non-polar orthorhombic (Pbcn) ZrO2 with La on 6.25% of the cation sites and Cl on 3.12% of the anion sites (stress-free, one quasi-random Zr30La2O62Cl2 cell) was studied in HSE06 on r²SCAN+rVV10 geometries (remark: not checked against measurements), where its total energy relative to the ferroelectric orthorhombic phase (Pca21) equals 9.6 meV per formula unit.
(Ge, Ce) co-doped monoclinic Hf0.5Zr0.5O2 (P21/c) with 3.12% Ge and 3.12% Ce on the cation sites (stress-free, Hf15Zr15GeCeO64 SQS supercell, one configuration) was studied in LDA (remark: not checked against measurements), where its total energy relative to the ferroelectric orthorhombic phase (Pca21) equals -33.3 meV per formula unit.
Within r²SCAN+rVV10, Ho-doped m-Hf0.5Zr0.5O2 (P21/c), 6.25 cat% Ho, with 1.56% compensating O vacancies (stress-free, Hf15Zr15Ho2O63 SQS supercell, one configuration) (remark: not checked against measurements) is found to have a total energy relative to the ferroelectric orthorhombic phase (Pca21) of -28.7 meV per formula unit.
Within HSE06 on r²SCAN+rVV10 geometries, antipolar orthorhombic HfO2 (space group Pbca) with an anion-site C fraction of 1.56% and a compensating O-site vacancy fraction of 1.56% (no applied stress or strain, modeled with a Hf32CO62 cell) (remark: not checked against measurements) is found to have a total energy relative to the ferroelectric orthorhombic phase (Pca21) of -9.0 meV per formula unit.